r2SCAN meta-GGA gives La₈IrCu₂ (C2/m) a 5d-projected electron count per La site in the occupied bands of 2.3, a La 5d-band center vs. E_F (occupied states) of -1.39 eV, a 4f-projected electron count per La site in the occupied bands of 0.1, a La 4f-band center vs. E_F (occupied states) of -1.27 eV, a 5d-projected electron count per Ir site in the occupied bands of 8.0 and an Ir 5d-band center vs. E_F (occupied states) of -2.61 eV. r2SCAN+rVV10 shifted to the HSE06 gap predicts that Ba₁₃Sn₈Si₆As₂₂ (I-42m) has an ordinary index n_o at 589 nm (E ⊥ c) of 4.26 and a n_c(589 nm) of 4.08.